Computed values

| Crystal | Space group | Functional | Result |
|---|---|---|---|
| C20H18 | P-1, triclinic | r2SCAN+rVV10 | carbon 2p occupation number per atom 3.1; carbon 2p band centre (filled states only, valence band top at zero) -4.98 eV; hydrogen 1s occupation number per atom 0.7; hydrogen 1s band centre (filled states only, valence band top at zero) -5.81 eV |
| C16H18FN | C2, monoclinic | r2SCAN+rVV10 | energy above hull (E_hull) 211 meV per atom; energy of cohesion 4.83 eV per atom; ρ_calc 1.29 g/cm3 |